Compound, System, Theory, Remark, Initial-state In 1s core-level shift (CLS) from the mean In binding energy in the defect-free film [eV], "In 1s BE shift (initial state only, same atom, defective minus pristine) [eV]"
amorphous In-Ga-O with In:Ga = 3:1, "In atom (bonded to 4 O; 3.88 Å from the defect) at interstitial H (charge +1; as a hydroxyl; nearest metals Ga at 2.5 Å, In at 2.6 Å, In at 2.9 Å, In at 3.0 Å and In at 3.1 Å)", DFT (r2SCAN), "not checked against measurements; a learned potential made the glass; without the cell's charged background, about 0.2 eV higher per unit of positive charge; with the core hole its sign may differ", 0.18, -0.02
amorphous In-Ga-Zn-O (In:Ga:Zn = 2:1:1), "In atom (bonded to 5 O; 2.85 Å from the defect) at interstitial H (charge +1; as a hydroxyl; nearest metals Ga at 2.3 Å, In at 2.6 Å, In at 2.8 Å, Ga at 3.1 Å and In at 3.2 Å)", DFT (r2SCAN), "not checked against measurements; a learned potential made the glass; includes a lasting rearrangement of the glass; without the cell's charged background, about 0.2 eV higher per unit of positive charge; with the core hole its sign may differ", -0.17, 0.04
amorphous In-Zn-O with In:Zn = 2:1, "In atom (bonded to 6 O; 3.32 Å from the defect) at interstitial H (charge -1; as H on metal; nearest metals Zn at 1.7 Å, In at 1.9 Å, In at 2.7 Å, In at 3.1 Å and In at 3.2 Å)", DFT (r2SCAN), "not checked against measurements; a learned potential made the glass; usually not the lowest form at this charge; without the cell's charged background, about 0.2 eV higher per unit of positive charge; with the core hole its sign may differ", -0.01, -0.19
amorphous In-Zn-O with In:Zn = 1:3, "In atom (bonded to 5 O; 3.21 Å from the defect) at an O vacancy with one H 2.4 Å away (charge -1; as H on metal; the missing O was bonded to 1 In and 3 Zn; the metals nearest to the vacant site are In at 1.7 Å, Zn at 1.8 Å, Zn at 2.0 Å, Zn at 2.3 Å and In at 3.3 Å)", DFT (r2SCAN), "not checked against measurements; a learned potential made the glass; it may ionize in a larger cell; metals trap two of the electrons, and in HSE06 such forms are almost never as stable as charge +1; without the cell's charged background, about 0.2 eV higher per unit of positive charge; with the core hole its sign may differ", 0.43, 0.02
amorphous In-Ga-Zn-O (In:Ga:Zn = 2:3:1), "In atom (bonded to 5 O; 3.23 Å from the defect) at an O vacancy (charge +2; the missing O was bonded to 1 In, 1 Ga and 1 Zn; nearest metals Zn at 2.3 Å, In at 2.4 Å, Ga at 2.6 Å, In at 3.0 Å and In at 3.2 Å)", DFT (r2SCAN), "not checked against measurements; a learned potential made the glass; includes a lasting rearrangement of the glass; without the cell's charged background, about 0.2 eV higher per unit of positive charge; with the core hole its sign may differ", -0.05, -0.17
amorphous In-Ga-Zn-O (In:Ga:Zn = 5:1:3), "In atom (bonded to 5 O; 3.93 Å from the defect) at an O vacancy (charge +2; the missing O was bonded to 2 In and 2 Zn; nearest metals Zn at 1.8 Å, Zn at 2.0 Å, In at 2.4 Å, In at 2.4 Å and Ga at 3.1 Å)", DFT (r2SCAN), "not checked against measurements; a learned potential made the glass; includes a lasting rearrangement of the glass; without the cell's charged background, about 0.2 eV higher per unit of positive charge; with the core hole its sign may differ", -0.14, 0.06
amorphous In-Ga-Zn-O (In:Ga:Zn = 3:2:1), "In atom (bonded to 6 O; 3.63 Å from the defect) at interstitial H (charge -1; as H on metal; nearest metals In at 1.8 Å, Zn at 2.1 Å, Ga at 2.7 Å, Zn at 3.1 Å and Ga at 3.5 Å)", DFT (r2SCAN), "not checked against measurements; a learned potential made the glass; usually not the lowest form at this charge; without the cell's charged background, about 0.2 eV higher per unit of positive charge; with the core hole its sign may differ", -0.17, -0.06
amorphous In-Ga-Zn-O (In:Ga:Zn = 4:1:1), "In atom (bonded to 6 O; 3.77 Å from the defect) at an O vacancy with one H 3.6 Å away (charge -1; as H on metal; the missing O was bonded to 2 In, 1 Ga and 1 Zn; the metals nearest to the vacant site are Zn at 1.8 Å, In at 1.8 Å, Zn at 2.5 Å, In at 2.7 Å and In at 3.5 Å)", DFT (r2SCAN), "not checked against measurements; a learned potential made the glass; it may ionize in a larger cell; metals trap two of the electrons, and in HSE06 such forms are almost never as stable as charge +1; without the cell's charged background, about 0.2 eV higher per unit of positive charge; with the core hole its sign may differ", -0.09, 0.06